Q: What does RPBE//rev-vdW-DF2 give for OH* on Rh(100) (supercell area of 1.16 nm²)?
A: The ΔEf per adsorbate at 0.9 nm^-2 vs. H2O(g) and H2(g), mean is 0.13 eV, the ΔEf per adsorbate at 3.4 nm^-2 vs. H2O(g) and H2(g), mean is -0.03 eV, the ΔEf per adsorbate at 6.9 nm^-2 vs. H2O(g) and H2(g), mean is -0.03 eV, the ΔEf per adsorbate at 10.3 nm^-2 vs. H2O(g) and H2(g), mean is 0.20 eV, the ΔEf per adsorbate at 12.0 nm^-2 vs. H2O(g) and H2(g), mean is 0.30 eV and the ΔEf per adsorbate at 13.8 nm^-2 vs. H2O(g) and H2(g), mean is 0.38 eV.

Task: estimate the RPBE on r2SCAN+rVV10 geometries result for the Pt(111)/Pca2_1-Hf0.5Zr0.5O2(111)/Pt(111) junction in short circuit (6 cation planes thick, ordered alloy, fcc Pt strained to fit the film, abrupt single-domain model, polarization counted from cubic fluorite, with 1/2 O removed and 1/2 N added for each outermost cation at its top interface, polarized away from the top interface) (remark: the same calculation in HSE06 missed its lab check).
Answer: EC − EF at the interface that the polarisation points away from 1.84 eV, electron barrier Φe at the interface with positive bound polarization charge 2.08 eV, hole Schottky barrier height with polarization pointing away from the interface 2.30 eV and hole Schottky barrier height with polarization pointing toward the interface 2.06 eV

Task: estimate the DD-PBE0 on HSE06 geometries result for a La–H defect pair (La_Hf–H_i) in HfZrO4 (Pc) (polar orthorhombic phase, Hf and Zr in alternate (001) planes, charge +1, spin 1/2, about C1 symmetry, nucleus: Zr with 7 O at 2.01 to 2.35 Å, 2.11 Å from the atom with the most spin) (remark: a lower, rearranged state exists; the isotropic part is numerically unsure by about 3 MHz; the isotropic part lacks core polarization).
Answer: ⁹¹Zr isotropic hyperfine coupling constant 14.1 MHz

Task: estimate the HSE06 on r2SCAN geometries result for Ge-site Al at a perfect (undissociated) screw dislocation in Ge (Fd-3m) (Burgers vector 1/2⟨110⟩, line along ⟨110⟩, core structure: glide set, reconstructed with a double period, one defect per 16.1 Å of line) (remark: the same calculation in r2SCAN missed its lab check in Si; an electronic state is unsure).
Answer: segregation energy to the dislocation with EF at VBM + 0.17 eV, sign chosen so that positive means attraction 0.22 eV and segregation energy to the dislocation with EF at VBM + 0.42 eV, sign chosen so that positive means attraction 0.22 eV

Task: estimate the r2SCAN meta-GGA result for a freestanding 1.48-nm-thick (0001)-oriented thin film of VSi2 (P6222) (7-layer slab) (remark: magnetic here, unlike the bulk, perhaps spuriously).
Answer: relaxed interlayer distance between layers 1 and 2 from the top 2.125 Å, relaxed interlayer distance between layers 2 and 3 from the top 2.113 Å and relaxed interlayer distance between layers 3 and 4 from the top 2.112 Å

Q: What does rev-vdW-DF2 give for cyclo[C(CH2)CHCHCHCH] adsorbed on Al-terminated D023-ZrAl3(110) (remark: this method missed its lab check on binding energies)?
A: The free energy of adsorption with harmonic vibrational contributions at 200 °C and 10 Pa is -0.70 eV, the free energy of adsorption with harmonic vibrational contributions at 300 °C and 10 Pa is -0.44 eV and the free energy of adsorption with harmonic vibrational contributions at 400 °C and 10 Pa is -0.18 eV.

Q: What does r2SCAN meta-GGA give for a Mg–Mg defect pair (Mg_Si–Mg_Si) in β-Si3N4 (charge -2, atom: Mg with 4 N at 1.92 to 2.04 Å, part of the defect)?
A: The Mg Bader charge q (ground state) is 1.61 e.

Q: What does r2SCAN meta-GGA give for an interstitial N atom in monoclinic ZrO2 (total magnetic moment 1 μB for q = 0 and 0 μB for q = -1, metastable configuration at q = 0) (remark: one charge is never the lowest (negative U))?
A: The configuration-coordinate difference ΔQ between the q = 0 and q = -1 equilibrium geometries is 3.19 amu^½ Å and the maximum ionic displacement between the 0 and -1 charge states is 0.36 Å.

Task: estimate the rev-vdW-DF2 result for a SiBrCH3 surface species on C54-TiSi2(131) with Si and Ti in the outermost layer (axis lengths a < b < c) (remark: some starts fell apart, so it may be short-lived).
Answer: q_Bader(ads) -0.45 e, work function change upon adsorption at one adsorbate per 1.11 nm² -0.15 eV and highest harmonic vibrational frequency of the adsorbate 3037 cm-1

Task: estimate the rev-vdW-DF2 result for the reaction Ni(iPr-dad)2* → Ni(CH3CH(CH3)NCHCHNC(CH3)CH3)(iPr-dad)* + H* on Al/Ni-terminated NiAl(110) precovered with 21.9 Ni per nm² (1.64 nm² cell, iPr-dad: 1,4-diisopropyl-1,4-diazabutadiene) (remark: this method missed its lab check on clean surfaces' barriers).
Answer: activation energy (Ea) relative to the adsorbed reactant state 0.70 eV and apparent activation barrier, referenced to the gas-phase reactant -2.14 eV

Task: estimate the r2SCAN meta-GGA result for migration of the Os vacancy in OsAl (Pm-3m) (native-atom diffusion, not impurity diffusion) (remark: not checked against measurements; an upper bound; activation energies built on it missed their lab check).
Answer: migration barrier in all three dimensions 2.83 eV

Task: estimate the r2SCAN on r2SCAN+rVV10 geometries result for the adsorbed product of the step O-H* + Sb(OEt)3 → O-Sb(OEt)2* + EtOH on α-cristobalite SiO2(101) surface with 4.9 single silanol groups per nm² (adsorption density 0.61 nm⁻²) (remark: the product may have lower forms).
Answer: adsorbate-induced VL shift vs. the surface before adsorption -0.31 eV

Task: estimate the PBEsol on HSE06 geometries result for a Sc substitutional on Hf in HfO2 (Pca21) (net charge +1, spin quantum number 1, approx. C1 local symmetry) (remark: a lower, rearranged state exists; the electron may be partly the host's own).
Answer: N↑ − N↓ summed over all Hf atoms -0.06 electrons, N↑ − N↓ summed over all O atoms 2.07 electrons and N↑ − N↓ summed over all Sc atoms -0.02 electrons

Q: What does harmonic transition-state theory on rev-vdW-DF2 give for the elementary step CH3CH2I* → CH2CH2I* + H* on Br-covered Mo(110) with 5.3 preadsorbed Br atoms per nm² (supercell area of 1.12 nm²) (remark: this method missed its lab check on clean surfaces' barriers; the layer rearranges into a higher form than its reference, and a lower one may exist; any barrier to entering the layer is left out; the saddle is mainly another motion than the bond's breaking; further bonds break past the saddle)?
A: The decadic logarithm of the reactive sticking coefficient at 300 °C in the absence of blocking by the layer is 0.0.

Task: estimate the DFT-LDA result for (Zn, Si)-codoped w-AlN with Zn on 16.7% and Si on 16.7% of cation sites (uniform switching path through layered-hexagonal, (0001) film, ε_biax = 0%, one quasirandom Al32Zn8Si8N48 cell) (remark: not checked against measurements).
Answer: transition-state energy for polarization switching, relative to the initial polar state 483.9 meV per formula unit, energy of the polarization-reversed state with respect to the starting state, for a fixed dopant arrangement 0.1 meV per formula unit and spontaneous polarization Ps (half the switched charge along c) 139.8 μC/cm²

Task: estimate the r2SCAN+rVV10 result for the ZrN(100) surface carrying 19.1 adsorbed fluorine atoms per nm², with no adsorbates beforehand (0.84 nm² supercell) (remark: a rebuilt layer, which a real surface needn't reach; the slab may be too thin).
Answer: mean Bader charge of added F bonded to 2 Zr -0.74 e and d(F-Zr), mean for added F bonded to 2 Zr 2.131 Å

Q: What does ωB97X-D3(BJ) give for the product complex of the gas-phase ligand exchange Ni(tmeda)Cl2 + SiH2I2 → Ni(tmeda)ClI + SiH2ClI (triplet; tmeda: tetramethylethylenediamine)?
A: The r_Si–Cl (bond formed during the reaction) is 2.06 Å and the Mayer bond order of the new Si–Cl bond made by the reaction is 1.08.

Task: estimate the harmonic transition-state theory on r2SCAN+rVV10//rev-vdW-DF2 result for the reaction RuCl2(CO)3* → RuCl2(CO)2* + CO* on Ru/Si-terminated CsCl-type RuSi(110) precovered with 3.1 N(CH3)2 per nm² (0.97 nm² cell) (remark: the same calculation in rev-vdW-DF2 missed its lab check on clean surfaces' barriers; the surface itself rearranges; the layer rearranges into a higher form than its reference, and a lower one may exist; may be too fast, as any rise to the separated fragments isn't counted; further bonds break past the saddle).
Answer: log10(kf/s⁻¹) at 200 °C 4.7, log10(kf/s⁻¹) at 300 °C 6.1, log10(kf/s⁻¹) at 400 °C 7.0 and decadic logarithm of the reactive sticking coefficient at 300 °C in the absence of blocking by the layer 0.0

Q: What does r2SCAN meta-GGA give for Ni2Si (Pnma) (Co2Si-type structure, axes b < a < c, in tension along [001], other stresses relaxed)?
A: The E_strain at tensile strain ε = 1% is 0.8 meV per atom, the E_strain at tensile strain ε = 2.5% is 4.9 meV per atom, the E_strain at tensile strain ε = 5% is 17.3 meV per atom, the E_strain at tensile strain ε = 7.5% is 34.9 meV per atom, the E_strain at tensile strain ε = 10% is 55.2 meV per atom and the E_strain at tensile strain ε = 12.5% is 76.5 meV per atom.

Q: What does PBEsol on rescaled r2SCAN geometries give for a freestanding 2.92-nm-thick (110)-oriented thin film of PtAl2 (Fm-3m) (14-layer slab at 300 K, current in the [1-10] direction) (remark: not checked against measurements)?
A: The G_ball/W is 26.2 G₀/nm, the Sharvin conductance per unit area is 0.696 ×10¹⁵ S/m², the ballistic conductance per unit area normalised by its bulk value is 0.782 and the CRTA conductivity divided by the bulk value at identical τ is 0.637.

Task: estimate the HSE06 hybrid DFT result for H_i close to the Ge(001)–GeO2 boundary (d = 0.3 Å from interface 1 into the a-GeO2, q = +1: bonded to 1 O, q = -1: bonded to 1 Ge, Fermi level at the valence-band maximum of Ge, relative to H2 molecules) (remark: one site in one model; includes a wider rearrangement of the stack; not checked against measurements).
Answer: E_form(q = -1) 1.23 eV

Q: What does LAK on r2SCAN geometries give for an O atom (bonded to 1 Ga and 2 Zn; to 2 Ga and 1 Zn without the defect; 3.77 Å from the defect) at interstitial H (charge -1; as a hydroxyl; nearest metals Zn at 2.2 Å, Zn at 2.4 Å, Zn at 2.4 Å, Zn at 2.5 Å and Zn at 2.6 Å) in amorphous gallium-zinc oxide (1:2 Ga:Zn) (remark: such values missed their lab check; a learned potential made the glass; metals trap two of the electrons, and in HSE06 such forms are almost never as stable as charge +1; includes a lasting rearrangement of the glass; the sign means little, as η is near 1)?
A: The C_Q (e²qQ/h) of ¹⁷O is -3.98 MHz.

Task: estimate the HSE06 hybrid DFT result for a C–Mg defect pair (C_O–Mg_Al) in alpha-Al2O3 (R-3c) (charge -1, spin 1, about C1 symmetry, nucleus: Al with 5 O at 1.85 to 1.99 Å and 1 C at 2.07 Å, 2.07 Å from the atom with the most spin) (remark: the isotropic part lacks core polarization).
Answer: ²⁷Al principal hyperfine constant Aii (smallest in magnitude) 32.0 MHz, principal ²⁷Al hyperfine coupling of second-largest magnitude 32.3 MHz and largest-magnitude principal value of the ²⁷Al hyperfine tensor 51.0 MHz

Q: What does RPBE//rev-vdW-DF2 give for SiH3N(CH3)2* dissociation into SiH2N(CH3)2* and H* on the Si-terminated (112) surface of tetragonal WSi2 with 18.5 preadsorbed W atoms per nm² (supercell area of 1.24 nm²) (remark: the saddle has no imaginary mode on a rigid slab; the layer is metastable)?
A: The apparent activation barrier, referenced to the gas-phase reactant is -2.56 eV.